Calculated properties

La2Ce3AcN6 [C2/m] / r²SCAN / field gradient Vzz (La) -7.72 ×10²¹ V/m² / field gradient's asymmetry (La) 0.24 / quadrupole coupling size (La) 38.5 MHz / highest NQR line (La) 8.19 MHz / field gradient Vzz (Ac) -22.4 ×10²¹ V/m² / field gradient's asymmetry (Ac) 0.54
K2Cu2TeO6 [No. 12] / r2SCAN+U / field gradient Vzz (K) -5.42 ×10²¹ V/m² / field gradient's asymmetry (K) 0.00 / quadrupole coupling size (K) 7.90 MHz / highest NQR line (K) 3.95 MHz / field gradient Vzz (Cu) -15.3 ×10²¹ V/m² / field gradient's asymmetry (Cu) 0.18
Sc5RhAu4 [P4/mmm] / r²SCAN / field gradient Vzz (Rh) -0.89 ×10²¹ V/m² / field gradient's asymmetry (Rh) 0.00
Cs2NaPuF6 [No. 225] / r2SCAN+U / field gradient Vzz (Cs) 0.199 ×10²¹ V/m² / field gradient's asymmetry (Cs) 0.00 / quadrupole coupling size (Cs) 0.016 MHz / highest NQR line (Cs) 0.004 MHz / field gradient Vzz (Na) -0.113 ×10²¹ V/m² / field gradient's asymmetry (Na) 0.00
Ca2ZnBi2 [No. 72] / r2SCAN+rVV10 / field gradient Vzz (Ca) -0.61 ×10²¹ V/m² / field gradient's asymmetry (Ca) 0.26 / quadrupole coupling size (Ca) 0.602 MHz / highest NQR line (Ca) 0.128 MHz / field gradient Vzz (Zn) 1.53 ×10²¹ V/m² / field gradient's asymmetry (Zn) 0.07
Y2RuGa3 [No. 166] / r²SCAN / field gradient Vzz (Ga) -7.71 ×10²¹ V/m² / field gradient's asymmetry (Ga) 0.51 / quadrupole coupling size (Ga) 31.9 MHz / highest NQR line (Ga) 16.6 MHz
YAgTeS [No. 166] / r2SCAN+rVV10 / field gradient Vzz (Ag) -1.35 ×10²¹ V/m² / field gradient's asymmetry (Ag) 0.00 / field gradient Vzz (Y) 2.35 ×10²¹ V/m² / field gradient's asymmetry (Y) 0.00 / field gradient Vzz (Te) 9.78 ×10²¹ V/m² / field gradient's asymmetry (Te) 0.00
Y2MnCoSi2 [P-4m2] / r²SCAN / field gradient Vzz (Co) -2.87 ×10²¹ V/m² / field gradient's asymmetry (Co) 0.00 / quadrupole coupling size (Co) 29.1 MHz / highest NQR line (Co) 6.24 MHz / field gradient Vzz (Si) -1.34 ×10²¹ V/m² / field gradient's asymmetry (Si) 0.07
A15 Nb3Pb [No. 223] / r²SCAN / field gradient Vzz (Nb) 2.60 ×10²¹ V/m² / field gradient's asymmetry (Nb) 0.00 / quadrupole coupling size (Nb) 20.1 MHz / highest NQR line (Nb) 3.35 MHz / field gradient Vzz (Pb) 0.00 ×10²¹ V/m²
CaMnO2 [No. 227] / r2SCAN+U / field gradient Vzz (Ca) 1.28 ×10²¹ V/m² / field gradient's asymmetry (Ca) 0.00 / quadrupole coupling size (Ca) 1.26 MHz / highest NQR line (Ca) 0.270 MHz / field gradient Vzz (Mn) -0.85 ×10²¹ V/m² / field gradient's asymmetry (Mn) 0.06
TiRh2P12 [No. 15] / r²SCAN / field gradient Vzz (Ti) -1.79 ×10²¹ V/m² / field gradient's asymmetry (Ti) 0.49 / quadrupole coupling size (Ti) 10.7 MHz / highest NQR line (Ti) 2.23 MHz / field gradient Vzz (Rh) 4.16 ×10²¹ V/m² / field gradient's asymmetry (Rh) 0.94
Rb3VTeSe3 [R3m] / r2SCAN+rVV10 / field gradient Vzz (Rb) -4.44 ×10²¹ V/m² / field gradient's asymmetry (Rb) 0.20 / quadrupole coupling size (Rb) 14.3 MHz / highest NQR line (Rb) 7.21 MHz / field gradient Vzz (V) 1.40 ×10²¹ V/m² / field gradient's asymmetry (V) 0.00
ScTi2Ru3 [No. 123] / r²SCAN / field gradient Vzz (Sc) -0.28 ×10²¹ V/m² / field gradient's asymmetry (Sc) 0.00 / quadrupole coupling size (Sc) 1.50 MHz / highest NQR line (Sc) 0.321 MHz / field gradient Vzz (Ti) -0.06 ×10²¹ V/m² / field gradient's asymmetry (Ti) 0.00
Sr6Ge2NS [No. 14] / r2SCAN+rVV10 / field gradient Vzz (Ge) -4.73 ×10²¹ V/m² / field gradient's asymmetry (Ge) 0.92 / quadrupole coupling size (Ge) 22.4 MHz / highest NQR line (Ge) 3.47 MHz / field gradient Vzz (N) 0.51 ×10²¹ V/m² / field gradient's asymmetry (N) 0.83
Li2ZnI3Br [No. 31] / r2SCAN+rVV10 / field gradient Vzz (Li) -0.026 ×10²¹ V/m² / field gradient's asymmetry (Li) 0.98 / quadrupole coupling size (Li) 0.025 MHz / highest NQR line (Li) 0.014 MHz / field gradient Vzz (Zn) -0.38 ×10²¹ V/m² / field gradient's asymmetry (Zn) 0.91
Ni2FeS4 [Fd-3m] / r²SCAN / field gradient Vzz (Ni) -1.80 ×10²¹ V/m² / field gradient's asymmetry (Ni) 0.00 / quadrupole coupling size (Ni) 7.04 MHz / highest NQR line (Ni) 3.52 MHz / field gradient Vzz (Fe) 0.00 ×10²¹ V/m² / field gradient Vzz (S) -0.77 ×10²¹ V/m²
NaSr2CrF8 [No. 14] / r2SCAN+U / field gradient Vzz (Na) -1.03 ×10²¹ V/m² / field gradient's asymmetry (Na) 0.30 / quadrupole coupling size (Na) 2.60 MHz / highest NQR line (Na) 1.32 MHz / field gradient Vzz (Cr) 1.24 ×10²¹ V/m² / field gradient's asymmetry (Cr) 0.91
La2Ni2Pd [No. 127] / r²SCAN / field gradient Vzz (La) -8.03 ×10²¹ V/m² / field gradient's asymmetry (La) 0.87 / quadrupole coupling size (La) 40.0 MHz / highest NQR line (La) 7.87 MHz / field gradient Vzz (Ni) 6.37 ×10²¹ V/m² / field gradient's asymmetry (Ni) 0.10
Gd2YN3 [No. 164] / r²SCAN / field gradient Vzz (Gd) -0.73 ×10²¹ V/m² / field gradient's asymmetry (Gd) 0.00 / quadrupole coupling size (Gd) 22.4 MHz / highest NQR line (Gd) 11.2 MHz / field gradient Vzz (Y) 0.56 ×10²¹ V/m² / field gradient's asymmetry (Y) 0.00
Fr2Au2S3 [C2/c] / r2SCAN+rVV10 / field gradient Vzz (Fr) -7.48 ×10²¹ V/m² / field gradient's asymmetry (Fr) 0.90
BaGaB4O8(OH)·H2O [No. 2] / r²SCAN / field gradient Vzz (Ba) 6.24 ×10²¹ V/m² / field gradient's asymmetry (Ba) 0.51 / quadrupole coupling size (Ba) 35.6 MHz / highest NQR line (Ba) 18.6 MHz / field gradient Vzz (Ga) -2.21 ×10²¹ V/m² / field gradient's asymmetry (Ga) 0.40
chalcopyrite MgSiAs2 [I-42d] / r²SCAN / field gradient Vzz (Mg) 1.16 ×10²¹ V/m² / field gradient's asymmetry (Mg) 0.00 / quadrupole coupling size (Mg) 5.59 MHz / highest NQR line (Mg) 1.68 MHz / field gradient Vzz (Si) 0.26 ×10²¹ V/m² / field gradient's asymmetry (Si) 0.00
Ni2Pd2SnSi [No. 99] / r²SCAN / field gradient Vzz (Ni) 2.55 ×10²¹ V/m² / field gradient's asymmetry (Ni) 0.89 / quadrupole coupling size (Ni) 10.0 MHz / highest NQR line (Ni) 5.62 MHz / field gradient Vzz (Sn) -7.66 ×10²¹ V/m² / field gradient's asymmetry (Sn) 0.00
CsNaZrTe3 [Cmcm] / r2SCAN+rVV10 / field gradient Vzz (Cs) 6.19 ×10²¹ V/m² / field gradient's asymmetry (Cs) 0.44 / quadrupole coupling size (Cs) 0.513 MHz / highest NQR line (Cs) 0.108 MHz / field gradient Vzz (Na) 0.22 ×10²¹ V/m² / field gradient's asymmetry (Na) 0.02